m-ZrO2, complex formed by an Y substitutional on Zr and a Ta substitutional on Zr, charge -1, spin 1/2, about C1 symmetry, nucleus: Zr with 7 O at 2.01 to 2.31 Å, 3.93 Å from the atom with the most spin
functional: DD-PBE0 on HSE06 geometries
remark: hardly checked against measurements for such a metal; the isotropic part lacks core polarization
axial ⁹¹Zr hyperfine coupling b (A∥ = a + 2b): 1.01 MHz